With r2SCAN, we obtain for a (100) surface slab of Sc5HfN4 (film thickness ~13 Å, plane indexed on the ordered lattice) a density of states within about 0.2 eV of the Fermi level of 0.434 states/eV per atom.